## MoRuAl [I4mm]
PET-OMat-S (machine-learned potential) results
volume per atom: 14.4 A^3/atom

## rhombohedral AuBi2Sb [R-3m, no. 166]
PET-OMAD-S (machine-learned potential) results
volume per atom: 27.7 A^3/atom

## monoclinic Hf2S2SeTe [Pm, no. 6]
rev-vdW-DF2 results
volume per atom: 25.0 A^3/atom

## tetragonal RuCuAl4 [P4/nbm, no. 125]
GGA-PBEsol results
volume per atom: 15.2 A^3/atom

## tetragonal Sr2Ag3AlSn4 [P-4m2, no. 115]
GGA-PBEsol results
volume per atom: 24.6 A^3/atom

## tetragonal CdZn2HgSe4 [I-4, no. 82]
Stillinger-Weber (force field) results
volume per atom: 25.2 A^3/atom

## rhombohedral Hf4Te3SH4Br4 [R3m, no. 160]
r²SCAN+D3(BJ) results
volume per atom: 20.1 A^3/atom

## tetragonal MgCe2Cu2 [P4/mbm, no. 127]
SevenNet-l3i5 (machine-learned potential) results
volume per atom: 22.2 A^3/atom

## tetragonal LaYGa2 [P4/mmm, no. 123]
GGA-PBEsol results
volume per atom: 23.7 A^3/atom

## tetragonal K2TaNbO6 [I4mm, no. 107]
MACE-MPA-0 (machine-learned potential) results
volume per atom: 13.4 A^3/atom

## LaAlTaNbO8 [P2]
SevenNet-l3i5+D3(BJ) (machine-learned potential) results
volume per atom: 12.2 A^3/atom

## hexagonal CaPt3Al2 [P6/mmm, no. 191]
HSE06 results
volume per atom: 17.6 A^3/atom

## monoclinic Ca5ZnO6 [C2/m, no. 12]
HSE06 results
volume per atom: 13.1 A^3/atom

## monoclinic Al2InGaTeSeS2 [Pm, no. 6]
AM05 results
volume per atom: 27.8 A^3/atom

## orthorhombic Sr2Pd2SiGe5 [Amm2, no. 38]
PET-MAD-S 1.6 (machine-learned potential) results
volume per atom: 20.3 A^3/atom

## Zr3MoZn2 [Cmmm]
GGA-PBEsol results
volume per atom: 18.0 A^3/atom